DFT results

Calculations on Sn₂Ge₂SeTe₃ (Cm) with PET-MAD-S 1.6 (machine-learned potential) yield a cell volume per atom of 29.8 A^3/atom. Calculations on In2AlGaSe6 (R3m) (-1.5% uniaxial strain along [11-20]) with PET-MAD-S 1.6+D3(BJ) (machine-learned potential) yield a cell volume per atom of 25.1 A^3/atom. Calculations on BiSb3As4Se4 (Cm) with PET-MAD-S 1.6+D3(BJ) (machine-learned potential) yield a cell volume per atom of 26.4 A^3/atom. With OFR2, we obtain for Ca3Ta2O3Te4 (P63) a cell volume per atom of 22.5 A^3/atom.